Crystal & Case & Functional & Remark & Bader charge of I (ground state) [e] & Bader charge of I (with the core hole, counting its charge) [e] & Adsorbate's gain of Bader electrons with the core hole (which overstates the charge transfer) & Range of the initial-state I 3d5/2 shifts over the like atoms (highest less lowest) [eV] \\
\hline
non-crystalline HfO2 carrying 6.7 OH per nm² of surface & I atom (bonded to Ti; accepting 2 H bonds from O; one of 3 alike) of intact adsorbed TiI4, coverage 0.84 × 10¹⁴ cm⁻² & r2SCAN on r2SCAN+rVV10 geometries & one small patch, and a learned potential made the glass & -0.53 & 0.07 & 0.15 & 0.16 \\